Calculated properties

## TiPtSe₂Te₂ (#6), neutral titanium interstitial, 24-atom cell
PBE+D3(BJ) results
largest host-atom relaxation distance: 2.967 Å

## WMoN₂ (#194), neutral oxygen interstitial, 32-atom cell
GGA-PBEsol results
largest host-atom relaxation distance: 0.363 Å

## MoSeTe (#164), neutral copper interstitial, 24-atom cell
rev-vdW-DF2 results
largest host-atom relaxation distance: 0.099 Å

## TaSi2 (Fddd), neutral B interstitial, 36-atom cell
GGA-PBE results
largest host-atom relaxation distance: 0.328 Å